formula & space group & system & method & result & observed \\
\hline
SrPd$_{2}$H$_{3}$ & Immm, no. 71 & - & r2SCAN meta-GGA & net magnetic moment μ 0.0 Bohr magnetons per atom & - \\
Bi$_{2}$PtTeSe$_{4}$ & P3m1, no. 156 & compare: mixture & DFT (PBE) & DFT-PBE atomic volume 29.03 Å³/atom; ΔE$_{f}$ (PBE) -0.359 eV atom⁻¹ & - \\
K$_{2}$TiS$_{2}$F$_{2}$ & C2/m, no. 12 & - & r2SCAN+rVV10 & ΔH$_{f}$ -2.5 eV atom⁻¹ & - \\
PbGaO(BO3) & Pnma & - & r2SCAN meta-GGA & electron density-of-states effective mass 2.56 m_e; m*$_{e}$ along the lightest axis 0.47 m_e; electron effective mass in the heaviest direction 2.05 m_e; interband spacing to the next-higher band at the electron band edge 0.68 eV; hole DOS mass 3.65 m_e; hole effective mass in the lightest direction 1.08 m_e & - \\
CsSn$_{2}$Ta$_{3}$O$_{10}$ & Amm2, no. 38 & - & DFT (PBE) & net magnetic moment μ 0.0 Bohr magnetons per atom & - \\
Ge$_{2}$As$_{2}$Se$_{3}$S$_{2}$ & P$\bar{3}$m1, no. 164 & - & r2SCAN, of the electrons alone, at long wavelengths & refractive index 5.734; refractive index anisotropy (Δn) 2.342 & - \\
KIO3 & Cm & - & r2SCAN meta-GGA & ΔH$_{f}$ -1.0 eV atom⁻¹ & KIO3 (P1): formation enthalpy -508.2 kJ/mol (298 K) \\
Li$_{3}$TlCl$_{6}$ & R3, no. 146 & - & r2SCAN+rVV10 & lowest optical phonon frequency 79 1/cm; highest zone-centre vibrational frequency including the LO shift 357 1/cm; combined spectral width of the hyperbolic regions 99 1/cm; frequency of the softest polar mode 79 1/cm & - \\